First-principles data

Task: estimate the SCAN result for V<sub>Al</sub><sup>0</sup> in ordered AlAs<sub>0.25</sub>P<sub>0.75</sub> (P-43m, cubic) (vs. pure elements, 32 atoms/cell) (remark: doubtful: it includes the strain energy of another functional's geometry).
Answer: ΔE<sub>f</sub> 5.2 eV

Task: estimate the GGA-PBE result for V<sub>Nb</sub><sup>0</sup> in ordered Ta<sub>0.5</sub>Nb<sub>0.5</sub>C (P-6m2, hexagonal) (vs. pure elements, 32 atoms/cell) (remark: doubtful: it includes the strain energy of another functional's geometry).
Answer: ΔE<sub>f</sub> 4.5 eV

Q: What does GGA-PBEsol give for V<sub>Ta</sub><sup>0</sup> in Ta<sub>2</sub>O<sub>5</sub> (Cmmm, orthorhombic) (Ta-rich limit, 28-atom supercell)?
A: The ΔE<sub>f</sub> is 13.5 eV.

Task: estimate the SevenNet-l3i5+D3(BJ) (machine-learned potential) result for a neutral H interstitial in HInO2 (Pmn21) (32-atom cell, from the pure elements).
Answer: ΔE<sub>f</sub> 0.6 eV

Q: What does MACE-MPA-0 (machine-learned potential) give for a neutral S vacancy in Mg2SSe (I-4m2) (32-atom cell, from the pure elements)?
A: The ΔE<sub>f</sub> is 4.6 eV.

Q: What does r²SCAN give for V<sub>As</sub><sup>0</sup> in löllingite-type RuAs<sub>2</sub> (Ru-rich limit, 24-atom supercell)?
A: The ΔE<sub>f</sub> is 2.7 eV.

Task: estimate the r²SCAN result for O<sub>i</sub><sup>0</sup> in MnP-type PtSi (Pt-rich limit, 32-atom supercell) (remark: doubtful: it includes the strain energy of another functional's geometry).
Answer: ΔE<sub>f</sub> -0.2 eV

Task: estimate the vdW-DF2 result for V<sub>Nb</sub><sup>0</sup> (site 2 of 2) in ordered Ta<sub>0.4</sub>Nb<sub>0.6</sub>N (P-6m2, hexagonal) (vs. pure elements, 40 atoms/cell) (remark: doubtful: it includes the strain energy of another functional's geometry).
Answer: ΔE<sub>f</sub> 2.3 eV

Task: estimate the SevenNet-l3i5 (machine-learned potential) result for V<sub>Hf</sub><sup>0</sup> (site 2 of 2) in ordered Hf<sub>0.6</sub>Zr<sub>0.4</sub>S<sub>2</sub> (P-3m1, trigonal) (vs. pure elements, 45 atoms/cell) (remark: doubtful: it includes the strain energy of another functional's geometry).
Answer: ΔE<sub>f</sub> 7.1 eV

Task: estimate the SevenNet-l3i5 (machine-learned potential) result for V<sub>Sb</sub><sup>0</sup> in BaCd<sub>2</sub>Sb<sub>2</sub> (P-3m1, trigonal) (vs. pure elements, 30 atoms/cell).
Answer: ΔE<sub>f</sub> 1.0 eV

Q: What does GGA-PBE give for V<sub>Te</sub><sup>0</sup> in BeGeCTe (I2<sub>1</sub>2<sub>1</sub>2<sub>1</sub>, orthorhombic) ((010) biaxial strain ε = +3% (indexed on the ordered crystal's axes), 32 atoms per cell, elemental reference states) (remark: doubtful: it includes the strain energy of another functional's geometry)?
A: The ΔE<sub>f</sub> is -0.2 eV.

Task: estimate the PET-MAD-S 1.6 (machine-learned potential) result for V<sub>Zr</sub><sup>0</sup> (site 1 of 2) in Zr<sub>4</sub>MoC<sub>5</sub> (R-3m, rhombohedral) (vs. pure elements, 30 atoms/cell).
Answer: ΔE<sub>f</sub> 7.4 eV

Task: estimate the DFT-LDA result for V<sub>O</sub><sup>0</sup> (site 2 of 6) in ordered In<sub>0.5</sub>Ga<sub>1.5</sub>O<sub>3</sub> (Cm, monoclinic) (vs. pure elements, 30 atoms/cell) (remark: doubtful: it includes the strain energy of another functional's geometry).
Answer: ΔE<sub>f</sub> 4.4 eV

Task: estimate the GGA-PBE result for a neutral Cd-on-Ga antisite in MgCdGa4O8 (F-43m) (28-atom cell, from the pure elements).
Answer: ΔE<sub>f</sub> 3.9 eV

Q: What does GGA-PBEsol give for a neutral Ti vacancy in rutile TiO2 (P42/mnm) (24-atom cell, O-rich)?
A: The ΔE<sub>f</sub> is 5.9 eV.

Task: estimate the PET-OMat-S (machine-learned potential) result for Ge<sub>Si</sub><sup>0</sup> (6-fold site) in ordered Ge<sub>0.5</sub>Si<sub>2.5</sub>N<sub>4</sub> (F-43m, cubic) (vs. pure elements, 28 atoms/cell).
Answer: ΔE<sub>f</sub> 2.9 eV